Within r2SCAN, YCu3Se3 (R-3) is found to have an average net Bader charge per Y atom of 1.88 e, an average net Bader charge per Cu atom of 0.37 e and an average net Bader charge per Se atom of -1.00 e.

Within r2SCAN, CaSnP2O8 (#15) is found to have a B/G ratio of 1.59, a compressional wave velocity of 6.07 km s⁻¹, a sound velocity vT (shear mode) of 3.55 km s⁻¹, an average speed of sound of 3.94 km s⁻¹, a θ_Debye of 505 K and a minimum lattice thermal conductivity of 1.4 W/(m·K).

Cu2SnS3 (Cc) was studied in r2SCAN, where its B0 equals 75 GPa.

Within r²SCAN with spin–orbit coupling, Pa2BaO6 (#164) is found to have a spin splitting ΔEVB of 0.00 meV, a valence-band spin-splitting coefficient α of 0.00 eV Å, a CB spin splitting of 0.00 meV and a linear spin-splitting coefficient of the conduction band of 0.00 eV Å.